With r2SCAN+rVV10, we obtain for Pd2S (Pmma) a D<sub>calc</sub> of 8.32 g/cm3, a formation energy with respect to competing phases of 53 meV per atom, a cohesive energy of the solid of 4.28 eV per atom and a density of states at the Fermi energy of 0.19 per eV per atom. With r2SCAN+rVV10, we obtain for LaHfO2(AsO4) (Pbcn) a D<sub>calc</sub> of 7.05 g/cm3, a formation energy with respect to competing phases of 48 meV per atom and a cohesive energy of the solid of 6.47 eV per atom. Calculations on tetragonal AgMn<sub>2</sub>AlTe<sub>4</sub> (No. 82) with r2SCAN+rVV10 yield a D<sub>calc</sub> of 5.14 g/cm3, a formation energy with respect to competing phases of 20 meV per atom and a cohesive energy of the solid of 3.44 eV per atom. Calculations on monoclinic Y<sub>2</sub>ZrGeTe<sub>6</sub> (No. 12) with r2SCAN+rVV10 yield a D<sub>calc</sub> of 5.67 g/cm3, a formation energy with respect to competing phases of 76 meV per atom and a cohesive energy of the solid of 4.48 eV per atom. Calculations on orthorhombic magnesium aluminum oxide (No. 31) with DFT-r2SCAN yield a D<sub>calc</sub> of 2.78 g/cm3, a formation energy with respect to competing phases of 146 meV per atom and a cohesive energy of the solid of 6.00 eV per atom. When MgAl2O4 (Fd-3m) is measured, the cohesive energy is 6.101 eV per atom. When MgAl2O4 (spinel) is measured, the density is 3.6 g/cm³ (polycrystal, true density of electrofused product, pores excluded). With r2SCAN+rVV10, we obtain for monoclinic SbSe<sub>2</sub> (No. 12) a D<sub>calc</sub> of 5.27 g/cm3 and a cohesive energy of the solid of 2.95 eV per atom. With r2SCAN+U, we obtain for monoclinic BaLaMnF<sub>7</sub> (No. 14) a D<sub>calc</sub> of 5.24 g/cm3 and a formation energy with respect to competing phases of 25 meV per atom. With DFT-r2SCAN, we obtain for triclinic Y<sub>4</sub>Ge (No. 2) a D<sub>calc</sub> of 4.90 g/cm3, a formation energy with respect to competing phases of 52 meV per atom, a cohesive energy of the solid of 4.51 eV per atom and a density of states at the Fermi energy of 0.70 per eV per atom. Calculations on orthorhombic Ta<sub>2</sub>Au<sub>2</sub>Ge (No. 63) with DFT-r2SCAN yield a D<sub>calc</sub> of 15.96 g/cm3, a formation energy with respect to competing phases of 245 meV per atom, a cohesive energy of the solid of 5.33 eV per atom and a density of states at the Fermi energy of 0.54 per eV per atom. Calculations on SrCu3Tc4O12 (Im-3) with r2SCAN+U yield a D<sub>calc</sub> of 6.71 g/cm3 and a formation energy with respect to competing phases of -12 meV per atom. Calculations on triclinic Nb<sub>2</sub>SeS<sub>2</sub> (No. 1) with r2SCAN+rVV10 yield a D<sub>calc</sub> of 5.71 g/cm3, a formation energy with respect to competing phases of 58 meV per atom and a cohesive energy of the solid of 5.68 eV per atom. Calculations on monoclinic GeNbSbO<sub>5</sub> (No. 14) with r2SCAN+rVV10 yield a D<sub>calc</sub> of 5.34 g/cm3, a formation energy with respect to competing phases of 122 meV per atom and a cohesive energy of the solid of 5.52 eV per atom. Calculations on orthorhombic Hf<sub>7</sub>Ta<sub>12</sub>Sn<sub>17</sub> (No. 69) (spin-paired calculation) with DFT-r2SCAN yield a D<sub>calc</sub> of 11.97 g/cm3, a cohesive energy of the solid of 5.61 eV per atom and a density of states at the Fermi energy of 0.347 per eV per atom. Calculations on tetragonal Sc<sub>2</sub>MgFe (No. 139) with DFT-r2SCAN yield a D<sub>calc</sub> of 3.56 g/cm3, a formation energy with respect to competing phases of 180 meV per atom, a cohesive energy of the solid of 3.51 eV per atom and a density of states at the Fermi energy of 0.70 per eV per atom. Calculations on La3Ru7 (P321) with DFT-r2SCAN yield a D<sub>calc</sub> of 9.35 g/cm3, a formation energy with respect to competing phases of 61 meV per atom, a cohesive energy of the solid of 5.67 eV per atom and a density of states at the Fermi energy of 0.71 per eV per atom. With r2SCAN+rVV10, we obtain for trigonal Pt<sub>2</sub>ScInTe<sub>5</sub> (No. 156) a D<sub>calc</sub> of 8.09 g/cm3, a formation energy with respect to competing phases of 89 meV per atom, a cohesive energy of the solid of 4.16 eV per atom and a density of states at the Fermi energy of 0.35 per eV per atom. With DFT-r2SCAN, we obtain for orthorhombic Ir<sub>2</sub>PdGe (No. 26) a D<sub>calc</sub> of 15.82 g/cm3, a formation energy with respect to competing phases of 68 meV per atom, a cohesive energy of the solid of 5.77 eV per atom and a density of states at the Fermi energy of 0.59 per eV per atom. Calculations on YRu2O5 (Pnma) with DFT-r2SCAN yield a D<sub>calc</sub> of 7.06 g/cm3, a cohesive energy of the solid of 5.84 eV per atom and a density of states at the Fermi energy of 0.314 per eV per atom. Calculations on tetragonal ZrTiVMn<sub>3</sub> (No. 99) with DFT-r2SCAN yield a D<sub>calc</sub> of 6.19 g/cm3, a formation energy with respect to competing phases of 45 meV per atom, a cohesive energy of the solid of 4.24 eV per atom and a density of states at the Fermi energy of 0.78 per eV per atom. With r2SCAN+rVV10, we obtain for tetragonal GaNbTe<sub>3</sub> (No. 129) a D<sub>calc</sub> of 6.23 g/cm3, a formation energy with respect to competing phases of 254 meV per atom, a cohesive energy of the solid of 3.71 eV per atom and a density of states at the Fermi energy of 0.38 per eV per atom. Calculations on Ni6Cu2Ge7Si (Pm) with r2SCAN+rVV10 yield a D<sub>calc</sub> of 7.85 g/cm3, a cohesive energy of the solid of 4.62 eV per atom and a density of states at the Fermi energy of 0.337 per eV per atom. With DFT-r2SCAN, we obtain for orthorhombic ScSi<sub>3</sub>N<sub>5</sub> (No. 62) a D<sub>calc</sub> of 3.28 g/cm3, a formation energy with respect to competing phases of 85 meV per atom and a cohesive energy of the solid of 6.06 eV per atom. With DFT-r2SCAN, we obtain for AuBO2 (P21/c) a D<sub>calc</sub> of 7.18 g/cm3, a formation energy with respect to competing phases of 125 meV per atom and a cohesive energy of the solid of 5.32 eV per atom. Calculations on HfSe (Pnma) with r2SCAN+rVV10 yield a D<sub>calc</sub> of 10.92 g/cm3, a formation energy with respect to competing phases of 106 meV per atom, a cohesive energy of the solid of 5.96 eV per atom and a density of states at the Fermi energy of 0.28 per eV per atom. Calculations on RuRhInSb4 (P21/c) with DFT-r2SCAN yield a D<sub>calc</sub> of 8.08 g/cm3, a formation energy with respect to competing phases of 54 meV per atom and a cohesive energy of the solid of 3.79 eV per atom. With r2SCAN+rVV10, we obtain for OsO3 (P21/c) a D<sub>calc</sub> of 8.92 g/cm3, a cohesive energy of the solid of 5.28 eV per atom and a density of states at the Fermi energy of 0.425 per eV per atom. Calculations on CoZr3S6 (Pc) with DFT-r2SCAN yield a D<sub>calc</sub> of 4.23 g/cm3, a formation energy with respect to competing phases of 28 meV per atom and a cohesive energy of the solid of 5.54 eV per atom. Calculations on tetragonal Co<sub>2</sub>NiPt (No. 123) with DFT-r2SCAN yield a D<sub>calc</sub> of 12.81 g/cm3, a formation energy with respect to competing phases of 16 meV per atom, a cohesive energy of the solid of 5.05 eV per atom and a density of states at the Fermi energy of 0.67 per eV per atom. Calculations on ScMn3Si (Pm) with DFT-r2SCAN yield a D<sub>calc</sub> of 4.99 g/cm3, a formation energy with respect to competing phases of 42 meV per atom, a cohesive energy of the solid of 4.04 eV per atom and a density of states at the Fermi energy of 0.69 per eV per atom. Calculations on InMo<sub>6</sub>Se<sub>8</sub> Chevrel phase with DFT-r2SCAN yield a D<sub>calc</sub> of 6.74 g/cm3, a formation energy with respect to competing phases of 32 meV per atom, a cohesive energy of the solid of 4.34 eV per atom and a density of states at the Fermi energy of 0.63 per eV per atom. With r2SCAN+U, we obtain for trigonal NiAs<sub>2</sub>O<sub>6</sub> (No. 162) a D<sub>calc</sub> of 5.76 g/cm3. Calculations on hexagonal Li<sub>4</sub>Tl<sub>2</sub>BiSb (No. 194) with r2SCAN+rVV10 yield a D<sub>calc</sub> of 7.18 g/cm3, a formation energy with respect to competing phases of 56 meV per atom, a cohesive energy of the solid of 2.49 eV per atom and a density of states at the Fermi energy of 0.01 per eV per atom.